Ba4ZnCd3Sn4 [Imm2]
functional: MACE-MPA-0 (machine-learned potential)
maximum phonon frequency at Γ (simulation cell): 147.0 cm-1

Zn2Si [Fm-3m]
functional: AM05
maximum phonon frequency at Γ (simulation cell): 309.6 cm-1

CuHg2GaTeS3 [Cm]
functional: r2SCAN
maximum phonon frequency at Γ (simulation cell): 318.6 cm-1
formation energy referenced to the I-42m phases of CuHg2GaTe4 and CuHg2GaS4: 24.56 meV/atom

cuprous tetrachloroaluminate (CuAlCl4) [C2]
functional: PBEsol+D3(BJ)-ATM
maximum phonon frequency at Γ (simulation cell): 494.7 cm-1

Bi2SeSTe [Cm]
functional: SevenNet-l3i5+D3(BJ) (machine-learned potential)
maximum phonon frequency at Γ (simulation cell): 224.4 cm-1
formation energy referenced to the R-3m phases of Bi2Se2Te and Bi2S2Te: 1.021 meV/atom

AgAuC2N2S2 [Pmn21]
functional: HSE06
maximum phonon frequency at Γ (simulation cell): 2260 cm-1

In2AlGa3As4Sb2 [Cm]
functional: r2SCAN
maximum phonon frequency at Γ (simulation cell): 350.4 cm-1
formation energy referenced to the Cm phases of InGa2As2Sb and InAl2As2Sb: 8.465 meV/atom

B2 ScCu [Pm-3m]
functional: PBEsol
maximum phonon frequency at Γ (simulation cell): 231.1 cm-1
Hill-averaged Poisson ratio: 0.299
longitudinal wave velocity of the polycrystalline aggregate: 5.405 km/s
transverse wave speed cT in a polycrystalline solid: 2.896 km/s
elastic-constant Debye temperature TD: 377.6 K

Sr3Ca5N4F4 [Cm]
functional: r2SCAN
maximum phonon frequency at Γ (simulation cell): 506.8 cm-1
formation energy referenced to the Fd-3m phases of Sr2NF and Ca2NF: 22.06 meV/atom

KMgZnBO3Br2 [R3]
functional: r2SCAN
maximum phonon frequency at Γ (simulation cell): 1267 cm-1
formation energy referenced to the R32 phases of KZn2BO3Br2 and KMg2BO3Br2: -1.542 meV/atom

Ga4Te3Se3 [P1]
functional: HSE06
maximum phonon frequency at Γ (simulation cell): 275.7 cm-1
formation energy referenced to the Cc phases of Ga2Se3 and Ga2Te3: 4.481 meV/atom

TiZrS3Se [Pm]
functional: r²SCAN+D3(BJ)
maximum phonon frequency at Γ (simulation cell): 347.2 cm-1

ordered Sn0.5Ge0.5O [P4mm]
functional: r²SCAN+rVV10
maximum phonon frequency at Γ (simulation cell): 568.6 cm-1

Mg2ZnSSeTe [C2]
functional: HSE06
maximum phonon frequency at Γ (simulation cell): 320.9 cm-1
formation energy referenced to the Imm2 phases of Mg3SSeTe and Zn3SSeTe: -4.178 meV/atom

Zn3Y2Mn [P4/mmm]
functional: PET-OMat-S (machine-learned potential)
maximum phonon frequency at Γ (simulation cell): 178.0 cm-1

antiperovskite Sr3SnO [Pm-3m]
functional: r2SCAN
maximum phonon frequency at Γ (simulation cell): 251.1 cm-1

Li3SO4F [P-43m]
functional: PBEsol
maximum phonon frequency at Γ (simulation cell): 1114 cm-1

CsRbKNaS2 [Pmm2]
functional: PBEsol
maximum phonon frequency at Γ (simulation cell): 210.1 cm-1
formation energy referenced to the P4mm phases of CsRbNa2S2 and CsRbK2S2: 25.53 meV/atom

W5Cu [Cmmm]
functional: EAM (force field)
maximum phonon frequency at Γ (simulation cell): 235.8 cm-1

PdPtAg2 [F222]
functional: PET-MAD-S 1.6 (machine-learned potential)
maximum phonon frequency at Γ (simulation cell): 195.0 cm-1
formation energy referenced to the I41/amd phases of PdAg and PtAg: -6.612 meV/atom

NaSr2O6I [Fm-3m]
functional: HSE06
maximum phonon frequency at Γ (simulation cell): 797.9 cm-1

NaLiCoSnO4 [P2/m]
functional: r2SCAN
maximum phonon frequency at Γ (simulation cell): 553.8 cm-1
largest single-site spin moment (m_max): 2.619 μ_B

ZnCdP4 [Pc]
functional: r²SCAN+D3(BJ)-ATM
maximum phonon frequency at Γ (simulation cell): 473.8 cm-1

gallium monotelluride (GaTe) [Cm]
functional: r²SCAN+D3(BJ)
maximum phonon frequency at Γ (simulation cell): 293.5 cm-1